{"formula": "LaAgZnAs2(11-20) slab", "sg": "P3m1, trigonal", "case": "4.3 Å film", "xc": "PBE+D3(BJ)", "remark": "doubtful: it includes the strain energy of another functional's geometry", "surface energy γ [J/m^2]": 0.9}
{"formula": "InAlO3(10-10) slab", "sg": "P6_3/mmc, hexagonal", "case": "8.5 Å film", "xc": "r²SCAN", "surface energy γ [J/m^2]": 1.1}